DFT results

Crystal & Space group & Case & Theory & Remark & Result \\
\hline
α-Si3N4 & P31c & Au on Si's site, on the 6c site with 4 N neighbours at a mean 1.74 Å, in the growth that favours it most, with chemical potentials relative to the elements of 0 eV for Au and -1.6 eV for Si & r²SCAN with HSE06 band edges & the defect may not keep this charge in a larger cell; an unsure finite-size correction; not checked against measurements & formation energy (charge +3, Fermi level at VBM) 7.81 eV \\
HCN on the (111) surface of nickel & - & - & rev-vdW-DF2 & this method missed its lab check on binding energies & harmonic ΔG$_{ads}$ at 200 °C, 10 Pa -0.47 eV; harmonic ΔG$_{ads}$ at 300 °C, 10 Pa -0.22 eV; harmonic ΔG$_{ads}$ at 400 °C, 10 Pa 0.03 eV \\
polar Pca2₁ HfO$_2$ containing In on 6.25% of cation sites together with compensating O-site vacancies on 1.56% of O sites & - & film orientation (001), -2% biaxial strain, Hf$_{30}$In$_2$O$_{63}$ simulation cell, one quasi-random structure & r²SCAN+rVV10 & not checked against measurements & mean strain-clamped static permittivity, electronic plus ionic 19.3; static relative permittivity ε$_r$ along the film normal at constant strain 20.9; one third of the trace of the optical dielectric tensor 4.70; static dielectric constant along the long a axis at fixed strain 17.1; b-axis static k value at fixed strain 20.0; clamped static relative permittivity along the polar axis c 20.9 \\
single N-for-O substitution in an amorphous InGaZnO$_4$ model obtained by cooling at 270 K ps⁻¹ & - & in place of an O atom that was bonded to Zn at 1.87 and 1.98 Å and In at 2.08 and 2.22 Å, Fermi level at the bottom of the conduction band, with 1/2 N$_2$ and 1/2 O$_2$ as references & HSE06 (relaxed in HSE06) & a learned potential made the glass; not checked against measurements, and a related check on crystals missed; one site in one model; includes a lasting rearrangement of the glass & formation energy in charge state +1 5.38 eV \\
Cr single atom on pristine 1H-phase WS$_2$ monolayer, free-standing & - & at the relaxed adatom position & r²SCAN+rVV10 & this method missed its lab check & atom-to-midplane distance of the sheet 3.21 Å \\
BBB(ads) → B2(ads) + B(ads) on the Ru(0001) surface & - & - & harmonic transition-state theory on rev-vdW-DF2 & this method missed its lab check on barriers & log10(k$_f$/s⁻¹) at 200 °C 4.5; log10(k$_f$/s⁻¹) at 300 °C 6.1; log10(k$_f$/s⁻¹) at 400 °C 7.1; log10 of the reverse reaction rate per site in s⁻¹ at unit coverages and 300 °C 9.2 \\
bare RuAl(110) surface & - & etch step CCl4(g) → CCl3 (on 1 Ru) + Cl (on 1 Ru), where the CCl3 is held only through its Cl, with no bond from its C to the surface (CCl4 breaking its C-Cl bond), 1.00 nm² supercell & r²SCAN+rVV10 & r2SCAN+rVV10's magnetism here may be an artefact & Cl-C separation at the saddle point (bond broken in the reaction) 2.47 Å; lower bound on the imaginary-mode wavenumber of the transition state 115 1/cm \\
V_O complex with 2 N replacing 2 neighboring O, near the a-HfO$_2$/a-In$_2$O$_3$ interface & - & z = 2.4 Å into amorphous In$_2$O$_3$, with z = 0 at interface 1 & HISS & one site in one model; a lower structure may be missing; not checked against measurements & reaction energy of passivation referenced to N$_2$ and O$_2$ molecules (exothermic < 0), Fermi level at amorphous In$_2$O$_3$ mid-gap 8.11 eV \\
gas-phase reaction W(CO)5(py) → W(CO)4(py) + CO & - & py: pyridine & r²SCAN-D4//PBE0-D3(BJ) & this method missed its lab check & bond dissociation enthalpy (BDE) at 298 K 189.1 kJ mol⁻¹ \\
4H-SiC & P63mc & O on C's site next to a vacancy of Si, 4H polytype, charge 0, spin 1, on the hexagonal site of C and the quasi-cubic site of Si, about Cs symmetry, nucleus: Si with 4 C at 1.82 to 1.92 Å, 3.67 Å from the atom with the most spin & HSE & the isotropic part lacks core polarization & isotropic ²⁹Si hyperfine parameter A$_{iso}$ 10.6 MHz; anisotropic ²⁹Si hyperfine constant b (A∥ = a + 2b) 0.07 MHz \\
gas-phase reaction WHF5 → WF5 + H & - & - & PBE0-D3(BJ) & - & W-H bond distance to the departing ligand in the reactant complex 1.683 Å; total bond order to the leaving ligand (Wiberg-Mayer analysis) 0.82; inverse compliance constant of the breaking bond 251 N/m; net charge on the dissociating ligand in the undissociated reactant from Bader analysis -0.22 e; electronic bond dissociation energy without fragment relaxation 265 kJ mol⁻¹ \\
a Si dangling bond (backed by three C) near the interface of SiO2 on the polar faces of 4H-SiC & - & 0.8 Å into the 4H-SiC from interface 1, the Si face, (0001), of 4H-SiC against SiO2, total charge 0, reaction: Si• + HF → Si-F + H & RPBE & one path at one site in one model; the released atom ends up bonded, not free; not checked against measurements & reaction energy ΔE$_r$ (E$_{FS}$ − E$_{IS}$) -1.17 eV \\
adatom of H on free-standing monolayer MoS2 (2H) under 4% biaxial tension & - & - & HSE & depends on the cell's size; not checked against measurements & neutral defect formation energy referenced to H$_2$ gas 1.19 eV \\
rearranged form of amorphous SiO2 with F & - & one impact of a neutral 15 eV Ar atom, incident along the normal, aimed at a point 0.1 Å from the middle of the widest gap between the top atoms, on a line that passes 1.84 Å from F 0.5 Å below the top and 1.56 Å from O 1.2 Å below the top, slab at 0 K & r²SCAN molecular dynamics & the total energy wasn't well conserved; one trajectory, not a mean; a learned potential made the glass & kinetic energy of the remaining atoms at the end of the simulation (621 fs) 2.36 eV; ΔE$_{pot}$ at end of run (621 fs) 1.60 eV; energy lost to the surrounding solid (modeled as damping) by the end of the simulation at 621 fs 11.49 eV \\
Mo((CH3)3CNH2)(NH2) adsorbed on Mo/N-terminated β-Mo2N(001) & - & - & rev-vdW-DF2 & - & shortest Mo(adsorbate)–Mo(surface) bond length 2.27 Å; smallest bond length between N of the adsorbate and Mo of the surface 2.16 Å; intra-adsorbate C–C bond length 1.53 Å; largest Mo-N bond length inside the adsorbate 2.23 Å; C–N bond distance in the adsorbate 1.50 Å \\
the reaction AlH(CH3)2I* + Cu* → Al(CH3)2I* + CuH* on Al-terminated θ-CuAl2(001) & - & - & harmonic transition-state theory on optB88-vdW//rev-vdW-DF2 & the same calculation in rev-vdW-DF2 missed its lab check on barriers; the surface itself rearranges; only an estimate, as no saddle converged & log10 k$_{fwd}$ (s⁻¹ per site, unit coverages) at 200 °C 1.3; log10 k$_{fwd}$ (s⁻¹ per site, unit coverages) at 300 °C 3.1; log10 k$_{fwd}$ (s⁻¹ per site, unit coverages) at 400 °C 4.3 \\
gaseous SF3Br & - & name: bromotrifluorosulfur & ωB97M-V//ωB97X-D3(BJ) & - & energy change of the cation on relaxation from the neutral geometry -2.06 eV; E(anion//anion) − E(anion//neutral) -1.45 eV \\
Ni$_3$Al (trinickel aluminide) & #221 & Cl in an interstitial position, Cl at its most stable position, relative to Cl$_2$ gas & r²SCAN+rVV10 on rescaled r²SCAN geometries & not checked against measurements; run without spin, though r2SCAN would give the crystal moments; the small cell strains the interstitial, raising its energy & energy of solution ΔE$_{sol}$ (ZPE not included) 4.00 eV; energy of solution corrected for zero-point vibrations using r2SCAN frequencies 4.06 eV \\
polar Pca2₁ Hf$_{0.5}$Zr$_{0.5}$O$_2$ containing Ba on 6.25% of cation sites together with compensating O-site vacancies on 3.12% of O sites & - & single-domain (111) epitaxial film at +2% in-plane biaxial strain, single Hf$_{15}$Zr$_{15}$Ba$_2$O$_{62}$ SQS, 1 ∥ long axis, 3 ∥ polarization defined relative to the fluorite phase & LDA & not checked against measurements; the polar phase is strongly distorted; functionals disagree widely & clamped-film piezoelectric coefficient d$_{33}$,f along the film normal -0.75 pm/V \\
Ge (germanium) & #227 & shear plane (001), shear direction [110], remaining stresses zero & r²SCAN & - & separation of the neighboring germanium atoms pulled apart most when sheared to 17.5% strain 2.581 Å; separation of the neighboring germanium atoms pulled apart most when sheared to 21% strain 2.609 Å; separation of the neighboring germanium atoms pulled apart most when sheared to 24.5% strain 2.634 Å; separation of the neighboring germanium atoms pulled apart most when sheared to 26.8% strain 2.649 Å; separation of the neighboring germanium atoms pulled apart most when sheared to 28% strain 2.656 Å; separation of the neighboring germanium atoms pulled apart most when sheared to 29.8% strain 2.669 Å \\
a-HfO$_2$ slab with 6.7 surface OH per nm² & - & reaction Hacac → acac* + H* (by O-H scission; Hacac = acetylacetone (enol)), surface cell area 1.19 nm² & HSE06-D3(BJ)//r²SCAN+rVV10 & not checked against measurements; one patch of a glass that a learned potential made & energy change of reaction from isolated reactants to adsorbed products -1.34 eV \\
gas-phase electron-impact dissociative ionization SiH$_2$(CO) + e⁻ → CO⁺ + SiH$_2$ + 2e⁻ & - & - & B2GP-PLYP-D3(BJ)//ωB97X-D3(BJ) & not checked against measurements & 0 K thermochemical threshold energy 15.07 eV \\
a-InGaZnO (In:Ga:Zn = 1:3:6) & - & Zn atom (bonded to 5 O; to 4 O without the defect; 2.38 Å from the defect) at interstitial H (charge -1; as a hydroxyl; nearest metals Zn at 2.4 Å, Zn at 2.4 Å, Zn at 2.6 Å, Ga at 2.7 Å and Ga at 2.8 Å) & r²SCAN & not checked against measurements; a learned potential made the glass; metals trap two of the electrons, and in HSE06 such forms are almost never as stable as charge +1; includes a lasting rearrangement of the glass; without the cell's charged background, about 0.2 eV higher per unit of positive charge; with the core hole its sign may differ & initial-state Zn 1s core-level shift (CLS) from the mean Zn binding energy in the defect-free film 0.20 eV; initial-state Zn 1s core-level binding energy shift relative to the same atom in the defect-free structure -0.17 eV \\
reaction Rh(Me-amd)(CO)2* → Rh(Me-amd)(CO)* + CO* on Si-terminated MnP-type RhSi(011) (axes b < a < c) & - & Me-amd: N,N'-dimethylacetamidinate & r²SCAN+rVV10//rev-vdW-DF2 & this method puts whole depositions too far uphill & reaction energy E$_{rxn}$, non-interacting separate adsorbates -0.09 eV \\